Simulation summary

We ran rev-vdW-DF2 on ClF·HF (P21/m) and found that its net spin moment is 0.0 μB per atom.
When cristobalite-type BPO4 (I-4) is calculated with a fit to the RPA's screening (on r²SCAN's bands), the range-separation parameter is 1.47 Å⁻¹.
We ran r²SCAN+rVV10 on Cu2ZnSnO4 (C2/m) and found that its enthalpy of formation is -1.3 eV per atom.
We ran r²SCAN+rVV10 on Li2HfTeO6 (R3) and found that its average volume per atom is 10 Å³ per atom.
We ran r²SCAN, under hydrostatic pressure on Pt7Ni5 (P4/mmm) and found that its bulk modulus under hydrostatic pressure is 236 GPa.
When Ge2MoN4 (R3m) is calculated with r²SCAN, the density is 6.08 g/cc, the energy above the convex hull of competing phases is -49 meV per atom and the cohesive energy per atom is 4.99 eV per atom.
We ran r²SCAN on Rb4NaGeO3(NH)(NH2) (C2/c) and found that its theoretical Eg is 2.6 eV.
We ran r²SCAN on Ti2CoY2N5 (C2/m) and found that its density is 5.93 g/cc and its cohesive energy per atom is 6.18 eV per atom.
When MnNaP (R-3m) is calculated with r²SCAN, the average volume per atom is 20 Å³ per atom.
When CoGaTaS5 (P3m1) is calculated with r²SCAN+rVV10, the average volume per atom is 18 Å³ per atom.
When AuCs (I41/acd) is calculated with HSE, the theoretical Eg is 1.3 eV. Experimentally, AuCs (CsCl type, Pm-3m) has an optical gap of 2.6 eV (298 K).
We ran r²SCAN+rVV10 on PdNi3Sb3 (Pbcm) and found that its density is 9.31 g/cc, its energy above the convex hull of competing phases is 90 meV per atom, its cohesive energy per atom is 4.14 eV per atom and its Fermi-level density of states is 0.60 per eV per atom.